- AuGeP₂ (I4̄2d), (1 1 0) surface, d_slab = 9.8 Å: DFT (PBEsol) density of states within about 0.2 eV of the Fermi energy 0.288 states/eV per atom
- YSc₄ (I4/mmm): DFT-LDA density of states within about 0.2 eV of the Fermi energy 1.954 states/eV per atom
- A15 Cr, (0 0 1) surface, d_slab = 8.4 Å: DFT (PBEsol) density of states within about 0.2 eV of the Fermi energy 1.322 states/eV per atom
- HfNb₂VN₄ (P3m1), (112̄0) surface, d_slab = 4.4 Å: r2SCAN meta-GGA density of states within about 0.2 eV of the Fermi energy 0.575 states/eV per atom
- La₄Au₂Ag₃ (P3̄m1), (101̄0) surface, d_slab = 8.8 Å: BLYP density of states within about 0.2 eV of the Fermi energy 0.915 states/eV per atom
- Ga₈Sn (I4/mmm): OFR2 density of states within about 0.2 eV of the Fermi energy 0.382 states/eV per atom
- La₅P₄S (I4/mmm): r2SCAN meta-GGA density of states within about 0.2 eV of the Fermi energy 0.216 states/eV per atom
- Y₃Ge₂Si₂ (C2/m), (0 0 1) surface, d_slab = 20.0 Å: DFT-LDA density of states within about 0.2 eV of the Fermi energy 0.479 states/eV per atom
- PdAuIn (R3̄m), (112̄0) surface, d_slab = 4.4 Å: HSE06 hybrid DFT density of states within about 0.2 eV of the Fermi energy 0.450 states/eV per atom
- Sc₄ZrRh (C2/m), (1 1 0) surface, d_slab = 9.4 Å: r2SCAN meta-GGA density of states within about 0.2 eV of the Fermi energy 1.134 states/eV per atom
- CrB-type ScGa, (1 0 0) surface, d_slab = 15.8 Å: HISS density of states within about 0.2 eV of the Fermi energy 0.614 states/eV per atom
- MoCo₃Si₅ (P3m1), (112̄0) surface, d_slab = 7.5 Å: MGGAC density of states within about 0.2 eV of the Fermi energy 0.428 states/eV per atom
- Fe3Al2 (Fdd2), (100) surface, 6.4 Å film: DFT (PBEsol) (remark: doubtful: the cells may differ in a second way, such as a distortion that only some of them made, so their differences needn't come from the stated change) density of states within about 0.2 eV of the Fermi energy 1.015 states/eV per atom, electron spin polarization in an energy window around E_F -36.47 %, max. atomic spin moment m_s 2.151 μ_B
- Ni4Zn (I4/m), (101) surface, 8.9 Å film: optPBE-vdW density of states within about 0.2 eV of the Fermi energy 1.406 states/eV per atom, electron spin polarization in an energy window around E_F -62.01 %, max. atomic spin moment m_s 0.525 μ_B
- Zr₂TaSe₆ (R3̄): rVV10 (remark: doubtful: the average over energy may be far from the value at the Fermi level itself, and can even change the other way) density of states within about 0.2 eV of the Fermi energy 0.438 states/eV per atom
- CrAl₃, (0001) slab, film thickness ~9 Å: r2SCAN meta-GGA density of states within about 0.2 eV of the Fermi energy 0.516 states/eV per atom, electron spin polarization in an energy window around E_F -21.00 %, max. atomic spin moment m_s 3.283 μ_B